DFT results

- W-terminated WC(0001), bare, reaction Ru(tmm)(CO)3 → Ru(tmm)(CO)2* + CO* (Ru(tmm)(CO)3 = tricarbonyl(trimethylenemethane)ruthenium), 0.88 nm² supercell, gas pressure 10 Pa: transition-state theory on r2SCAN+rVV10 (remark: this method missed its lab check on sticking probabilities; a lower path may exist; the adsorbed molecule has a nearly broken bond) log10 of the first-order pre-exponential factor for reaction of the adsorbed species in s⁻¹ at 250 °C 13.3, log10 of the surface reaction rate constant relative to the adsorbed state, k in s⁻¹, T = 250 °C 9.4
- (0001) surface of wurtzite CoO bearing 5.7 bridging OH groups per square nanometre, representing cobalt native oxide, reaction MoO2Cl2 → MoO2Cl* + Cl* at a full inhibitor layer of aniline (bound by aniline + OH* → C6H6N* + H2O; 3.6 per nm²), 1.40 nm² supercell, gas pressure 10 Pa: transition-state theory on r2SCAN+rVV10 (remark: not checked against measurements; a higher saddle may lie on the way; from a constrained structure, not a true saddle; with estimated vibrations) log10 of the first-order pre-exponential factor for reaction of the adsorbed species in s⁻¹ at 400 °C 13.4, log10 of the surface reaction rate constant relative to the adsorbed state, k in s⁻¹, T = 400 °C 12.0
- bare (110) face of tungsten, reaction ZrCp(NMe2)3 → Zr(C5H5)(NMe2)2* + NMe2* (ZrCp(NMe2)3 = (cyclopentadienyl)tris(dimethylamido)zirconium) at a full inhibitor layer of (dimethylamino)trimethylsilane (bound by SiMe3(NMe2) → SiC5H14N* + ½ H2; 2.0 per nm²), 1.48 nm² supercell, gas pressure 10 Pa: transition-state theory on r2SCAN+rVV10 (remark: not checked against measurements; an unconfirmed saddle; the inhibitors move aside, over an unknown barrier; with estimated vibrations) log10 of the first-order pre-exponential factor for reaction of the adsorbed species in s⁻¹ at 250 °C 8.5, log10 of the surface reaction rate constant relative to the adsorbed state, k in s⁻¹, T = 250 °C -17.0
- a-HfO2 (F coverage: 6.7 nm⁻²), reaction [C4H9S]* + Ru(tmm)(CO)3 → [C4H9S]Ru(tmm)(CO)2* + CO (Ru(tmm)(CO)3 = tricarbonyl(trimethylenemethane)ruthenium) at a full inhibitor layer of butanethiol (bound by BuSH + F* → C4H9S* + HF; 4.2 per nm²), less one molecule per cell,, 1.19 nm² supercell, gas pressure 10 Pa: transition-state theory on r2SCAN+rVV10 (remark: not checked against measurements; an unconfirmed saddle; one patch of a glass that a learned potential made; the slab has a lower form; with estimated vibrations) log10 of the first-order pre-exponential factor for reaction of the adsorbed species in s⁻¹ at 250 °C 12.7, log10 of the surface reaction rate constant relative to the adsorbed state, k in s⁻¹, T = 250 °C -6.5
- bare (110) face of copper, reaction [C6H5N]H* + Hf(NMe2)4 → [C6H5N]Hf(NMe2)3* + HNMe2 (Hf(NMe2)4 = tetrakis(dimethylamido)hafnium) at a full inhibitor layer of aniline (bound by aniline → C6H6N* + ½ H2; 3.7 per nm²), less one molecule per cell,, 1.08 nm² supercell, gas pressure 10 Pa: transition-state theory on r2SCAN+rVV10 (remark: not checked against measurements; with estimated vibrations) log10 of the first-order pre-exponential factor for reaction of the adsorbed species in s⁻¹ at 250 °C 13.1, log10 of the surface reaction rate constant relative to the adsorbed state, k in s⁻¹, T = 250 °C 2.2
- bare (0001) face of ruthenium, reaction [C2H5O]* + HfI4 → I* + [C2H5O]HfI3 at a full inhibitor layer of ethanol (bound by EtOH → C2H5O* + ½ H2; 5.7 per nm²), 1.57 nm² supercell, gas pressure 10 Pa: transition-state theory on r2SCAN+rVV10 (remark: not checked against measurements; a lower path may exist; from a constrained structure, not a true saddle; the top may be a constrained point on the way into the layer; with estimated vibrations) log10 of the first-order pre-exponential factor for reaction of the adsorbed species in s⁻¹ at 250 °C 12.4
- TiN (100), bare, reaction [C6H6N]* + SiH3(NSi2H6) → NSi2H6* + [C6H6N]SiH3 at a full inhibitor layer of aniline (bound by aniline → C6H6N* + ½ H2; 4.5 per nm²), 1.78 nm² supercell, gas pressure 10 Pa: transition-state theory on r2SCAN+rVV10 (remark: not checked against measurements; a higher saddle may lie on the way; from a constrained structure, not a true saddle; its electronic state is in doubt; other bonds change too; the top may be a constrained point on the way into the layer; with estimated vibrations) log10 of the first-order pre-exponential factor for reaction of the adsorbed species in s⁻¹ at 250 °C 8.5, log10 of the surface reaction rate constant relative to the adsorbed state, k in s⁻¹, T = 250 °C -18.3
- amorphous MoO3 with 4.1 OH per nm² (a model of molybdenum's native oxide), reaction O-[C4H12NSi]* + MoO2Cl2 → O-MoO2Cl* + [C4H12NSi]Cl at a full inhibitor layer of bis(dimethylamino)dimethylsilane (bound by SiMe2(NMe2)2 + H* → SiC4H12N* + C2H7N; 2.0 per nm²), less one molecule per cell,, 1.46 nm² cell, gas at 10 Pa: transition-state theory on r2SCAN+rVV10 (remark: not checked against measurements; one patch of a glass that a learned potential made; with estimated vibrations) log10 of the first-order pre-exponential factor for reaction of the adsorbed species in s⁻¹ at 400 °C 12.0, log10 of the surface reaction rate constant relative to the adsorbed state, k in s⁻¹, T = 400 °C 2.0